Computed values

## Al7BN8 (Cm, no. 8), O_N, an ordered alloy, on the 2a site with 1 B + 3 Al neighbours at a mean 1.83 Å
r2SCAN results
remark: may be far off, from a poor partition
Bader charge on O for defect charge state q = +1: -1.75 e